Crystal  Case  Method  Remark  Result
aqueous cleavage of the Si-O bond of Si(OCH3)2(CH=CH2)-OCH3 by OH⁻  3 additional explicit water molecules, 1 M etchant, associative mechanism  DLPNO-CCSD(T)/CBS//B3LYP-D4 plus ωB97M-V/SMD solvation  this method missed its lab check  free energy of the pre-reaction complex with respect to the isolated reactants at 25 °C 34.4 kJ mol⁻¹; ΔG of TS1 for Si-O bond formation at 25 °C with respect to the separate reactants 75.2 kJ mol⁻¹; G(adduct intermediate) − G(separated reactants) at 25 °C 21.0 kJ mol⁻¹; ΔG(TS2, Si–O cleavage + H transfer) vs. separated reactants at 25 °C 46.1 kJ mol⁻¹; relative Gibbs energy of the post-reaction complex (25 °C, separated reactants as zero) -16.4 kJ mol⁻¹
HF-assisted hydrolysis of the Si–Ge bond in the SiGe cluster model SiH2(GeH3)-GeH3 in aqueous solution  reactants plus 3 explicit H2O, etchant conc. 1 M, direct non-adduct route  PBE0-D3(BJ)/SMD//B3LYP-D4  this method missed its lab check  free energy of the pre-reaction complex with respect to the isolated reactants at 25 °C 25.3 kJ mol⁻¹; Gibbs free energy ΔG of transition state 1 (where Si–O forms, Si–Ge breaks and H is transferred) relative to the reactants at infinite separation at 25 °C 122.5 kJ mol⁻¹; Gibbs free energy of the intermediate (bond cleaved, new group on the central atom) relative to the separated reactants at 25 °C 117.6 kJ mol⁻¹; Gibbs energy ΔG at 25 °C of transition state 2 (4 hydrogen transfers) referenced to infinitely separated reactants 112.6 kJ mol⁻¹; relative Gibbs energy of the post-reaction complex (25 °C, separated reactants as zero) -7.5 kJ mol⁻¹
the aqueous cleavage of the Zr-O bond of Zr(OH)2F-OZr(OH)3 (a cluster model of ZrO2) by HCl  3 further explicit waters, etchant at 1 mol/L, its parts already together, a path on which the metal first binds the new group  ωB97M-V/SMD//B3LYP-D4  this method missed its lab check; includes the metal's uptake of water; the metal may hold too few waters; forms with a further bridge, which can be much lower, were left out  free energy of the pre-reaction complex with respect to the isolated reactants at 25 °C -99.8 kJ mol⁻¹; ΔG of TS1 for Zr-Cl bond formation at 25 °C with respect to the separate reactants -85.7 kJ mol⁻¹; G(intermediate) − G(separated reactants) at 25 °C (bond intact, new non-aqua ligand on the metal) -128.0 kJ mol⁻¹; Gibbs free energy of TS2 (Zr–O bond cleavage) relative to the separated reactants at 25 °C -74.1 kJ mol⁻¹; relative Gibbs energy of the post-reaction complex (25 °C, separated reactants as zero) -90.3 kJ mol⁻¹
Si-H scission by HF2⁻ (aq., Si(OSiH3)2(SiH3)-H cluster for native Si oxide)  3 additional explicit water molecules, 1 M etchant, associative mechanism  r2SCAN-D4/SMD//B3LYP-D4  this method missed its lab check  free energy of the pre-reaction complex with respect to the isolated reactants at 25 °C 31.3 kJ mol⁻¹; ΔG_TS1 referenced to the separate reactants (Si–O bond making and H transfer, T = 25 °C) 74.2 kJ mol⁻¹; G_rel of the 1st intermediate (adduct, T = 25 °C, referenced to separated reactants) 69.4 kJ mol⁻¹; Gibbs energy of the second transition state relative to the separated reactants (Si-F forms, Si-O breaks and H transfer, 25 °C) 100.3 kJ/mol; ΔG(IM2) relative to isolated reactants (adduct, T = 25 °C) 30.8 kJ mol⁻¹; Gibbs energy of the third transition state relative to the separated reactants (Si-H breaks and H transfer, 25 °C) 48.2 kJ/mol
rupture of the Si–N linkage upon HF2⁻ attack on Si(NH2)2F–NH2 (a molecular model of silicon nitride) in aqueous media  3 additional explicit water molecules, 1 M etchant, associative mechanism  ωB97M-V/SMD//B3LYP-D4  this method missed its lab check  free energy of the pre-reaction complex with respect to the isolated reactants at 25 °C 33.0 kJ mol⁻¹; ΔG of TS1 for Si-F bond formation at 25 °C with respect to the separate reactants 39.1 kJ mol⁻¹; G_rel of the 1st intermediate (adduct, T = 25 °C, referenced to separated reactants) -32.4 kJ mol⁻¹; ΔG(IM2) relative to isolated reactants (adduct, T = 25 °C) -33.0 kJ mol⁻¹; Gibbs free energy of TS2 (Si–N bond cleavage) relative to the separated reactants at 25 °C -11.9 kJ mol⁻¹; relative Gibbs energy of the post-reaction complex (25 °C, separated reactants as zero) -67.0 kJ mol⁻¹
the aqueous cleavage of the Si-Si bond of Si(OH)3-SiH3 (a cluster model of silicon) by HF2⁻  3 further explicit waters, etchant at 1 mol/L, associative path  PBE0-D3(BJ)/SMD//B3LYP-D4  this method missed its lab check  free energy of the pre-reaction complex with respect to the isolated reactants at 25 °C 6.5 kJ mol⁻¹; ΔG of TS1 for Si-F bond formation at 25 °C with respect to the separate reactants 51.3 kJ mol⁻¹; G(adduct intermediate) − G(separated reactants) at 25 °C 31.8 kJ mol⁻¹; Gibbs free energy of TS2 (Si–Si cleavage and H transfer) relative to the separated reactants at 25 °C 50.9 kJ mol⁻¹; relative Gibbs energy of the post-reaction complex (25 °C, separated reactants as zero) -102.9 kJ mol⁻¹
aqueous cleavage of the Al-O bond of [Al(H2O)5-OH2]³⁺ by water  water ligand exchange in neat water with 3 additional explicit waters  DLPNO-CCSD(T)/CBS//B3LYP-D4 plus ωB97M-V/SMD solvation  this method missed its lab check; continuum solvation is poor at so high a charge  free energy of the pre-reaction complex with respect to the isolated reactants at 25 °C -24.8 kJ mol⁻¹; G(TS) − ΣG(isolated reactants) for Al–O bond cleavage at 25 °C 32.6 kJ mol⁻¹; relative Gibbs energy of the post-reaction complex (25 °C, separated reactants as zero) -22.1 kJ mol⁻¹
splitting of the silicon–fluorine bond of Si(SiH3)3–F (a cluster mimicking silicon etched with a halogen) by OH⁻ in water  2 additional explicit water molecules, 1 M etchant, associative mechanism  ωB97M-V/C-PCM//B3LYP-D4  this method missed its lab check  free energy of the pre-reaction complex with respect to the isolated reactants at 25 °C 39.7 kJ mol⁻¹; G(adduct intermediate) − G(separated reactants) at 25 °C -37.6 kJ mol⁻¹; Gibbs free energy of TS2 (Si–F bond cleavage) relative to the separated reactants at 25 °C -25.9 kJ mol⁻¹; relative Gibbs energy of the post-reaction complex (25 °C, separated reactants as zero) -49.9 kJ mol⁻¹
HF-assisted hydrolysis of the Si–N bond in the silicon nitride cluster model Si(OH)3-N(SiH3)2 in aqueous solution  3 additional explicit water molecules, 1 M etchant, associative mechanism  ωB97M-V/SMD//B3LYP-D4  this method missed its lab check  free energy of the pre-reaction complex with respect to the isolated reactants at 25 °C 22.4 kJ mol⁻¹; ΔG of TS1 for Si-O bond formation at 25 °C with respect to the separate reactants 80.5 kJ mol⁻¹; G(adduct intermediate) − G(separated reactants) at 25 °C 58.0 kJ mol⁻¹; relative Gibbs energy of the post-reaction complex (25 °C, separated reactants as zero) 0.9 kJ mol⁻¹
Ge–H oxidation reaction between GeF3-H and CH3C(O)OOH in water  microsolvated by 3 additional H2O, c(etchant) = 1 mol/L, oxidation in multiple steps  PBE0-D3(BJ)/SMD//B3LYP-D4  this method missed its lab check  free energy of the pre-reaction complex with respect to the isolated reactants at 25 °C 32.8 kJ mol⁻¹; G_rel of the 1st intermediate (adduct, T = 25 °C, referenced to separated reactants) 10.5 kJ mol⁻¹; G_rel(TS2) at 25 °C (Ge–O bond making, isolated reactants = 0) 32.1 kJ mol⁻¹; ΔG(IM2) relative to isolated reactants (adduct, T = 25 °C) 22.3 kJ mol⁻¹; Gibbs energy of the third transition state relative to the separated reactants (Ge-O forms, H-O forms, Ge-H breaks, O-O breaks and 2 H transfers, 25 °C) 91.4 kJ/mol; relative Gibbs energy of the post-reaction complex (25 °C, separated reactants as zero) -380.5 kJ mol⁻¹
reaction in water in which HO2⁻ retains its O–O bond while cleaving the Si–O bond of a Si(OSiH3)(OH)2-OSiH3 cluster used to model SiO2  3 additional explicit water molecules, 1 M etchant, associative mechanism  ωB97M-V/C-PCM//B3LYP-D4  this method missed its lab check  free energy of the pre-reaction complex with respect to the isolated reactants at 25 °C -21.0 kJ mol⁻¹; ΔG of TS1 for Si-O bond formation at 25 °C with respect to the separate reactants 20.4 kJ mol⁻¹; G(adduct intermediate) − G(separated reactants) at 25 °C -7.3 kJ mol⁻¹; Gibbs free energy of TS2 (Si–O bond cleavage) relative to the separated reactants at 25 °C 39.1 kJ mol⁻¹; relative Gibbs energy of the post-reaction complex (25 °C, separated reactants as zero) -1.2 kJ mol⁻¹
In-As bond-breaking step in wet etching of InAs (modeled by the InCl2(H2O)-AsH2 cluster) by liquid water  +3 explicit H2O, pure H2O, hydrolysis  LC-ωPBE-D3(BJ)/SMD//B3LYP-D4  this method missed its lab check; includes the metal's uptake of water; the metal may hold too few waters  free energy of the pre-reaction complex with respect to the isolated reactants at 25 °C 4.2 kJ mol⁻¹; free energy of TS1 (H transfer) relative to isolated reactants at 25 °C 69.8 kJ mol⁻¹; relative Gibbs free energy of the intermediate at 25 °C (bond not yet cleaved, nothing new on the metal centre apart from water, separated reactants = 0) 29.4 kJ mol⁻¹; Gibbs free energy of TS2 (In–As bond cleavage) relative to the separated reactants at 25 °C 44.8 kJ mol⁻¹; relative Gibbs energy of the post-reaction complex (25 °C, separated reactants as zero) 36.5 kJ mol⁻¹
aqueous reaction Si(OH)3-OH + HF2⁻ (Si–O bond scission)  no further explicit waters, etchant at 1 mol/L, associative path  DLPNO-CCSD(T)/CBS//B3LYP-D4 plus ωB97M-V/SMD solvation  this method missed its lab check; with so few waters the separated reactants lie too high, so the etchant seems too reactive  free energy of the pre-reaction complex with respect to the isolated reactants at 25 °C -7.4 kJ mol⁻¹; ΔG of TS1 for Si-F bond formation at 25 °C with respect to the separate reactants 28.2 kJ mol⁻¹; G(adduct intermediate) − G(separated reactants) at 25 °C 6.9 kJ mol⁻¹; ΔG(TS2, Si–O cleavage + H transfer) vs. separated reactants at 25 °C 19.0 kJ mol⁻¹; relative Gibbs energy of the post-reaction complex (25 °C, separated reactants as zero) -36.6 kJ mol⁻¹
the aqueous cleavage of the Si-N bond of SiCl(OH)2-NHSiH3 (a cluster model of nitride with leftover Cl) by acid hydrolysis with H3O⁺  3 further explicit waters, etchant at 1 mol/L, associative path  ωB97M-V/C-PCM//B3LYP-D4  this method missed its lab check  free energy of the pre-reaction complex with respect to the isolated reactants at 25 °C 40.4 kJ mol⁻¹; ΔG of TS1 for Si-O bond formation at 25 °C with respect to the separate reactants 49.5 kJ mol⁻¹; G_rel of the 1st intermediate (adduct, T = 25 °C, referenced to separated reactants) 29.1 kJ mol⁻¹; G(TS2) − G(separated reactants) for H transfer at 25 °C 35.8 kJ mol⁻¹; ΔG(IM2) relative to isolated reactants (adduct, T = 25 °C) 22.3 kJ mol⁻¹; ΔG(TS3, Si–N cleavage) vs. separated reactants at 25 °C 49.8 kJ mol⁻¹
aqueous cleavage of the Si-O bond of Si(OH)-O at a corner of the cube Si8O12, whose other corners bear H (a cluster model of SiO2) by HF  3 additional explicit water molecules, 1 M etchant, associative mechanism  r2SCAN-D4/SMD//B3LYP-D4  this method missed its lab check  free energy of the pre-reaction complex with respect to the isolated reactants at 25 °C 15.9 kJ mol⁻¹; G(adduct intermediate) − G(separated reactants) at 25 °C 19.1 kJ mol⁻¹; ΔG(TS2, Si–O cleavage + H transfer) vs. separated reactants at 25 °C 54.0 kJ mol⁻¹; relative Gibbs energy of the post-reaction complex (25 °C, separated reactants as zero) 5.5 kJ mol⁻¹
Ge–Si bond oxidation by H2O2 in aqueous solution for the Ge(OSiH3)(SiH3)2-SiH3 cluster model of SiGe beneath its native oxide  microsolvated by 3 additional H2O, c(etchant) = 1 mol/L, oxidation in multiple steps  ωB97M-V/SMD//B3LYP-D4  this method missed its lab check  free energy of the pre-reaction complex with respect to the isolated reactants at 25 °C 29.7 kJ mol⁻¹; ΔG(IM1) vs. separated reactants (bond intact, 25 °C) 72.7 kJ mol⁻¹; Gibbs energy of the second reaction intermediate referenced to the infinitely separated reactants (after bond scission, with no group in its place, 25 °C) 65.7 kJ mol⁻¹; Gibbs energy of the third transition state relative to the separated reactants (Ge-O forms, O-O breaks and 2 H transfers, 25 °C) 100.6 kJ/mol; relative Gibbs energy of the post-reaction complex (25 °C, separated reactants as zero) -419.9 kJ mol⁻¹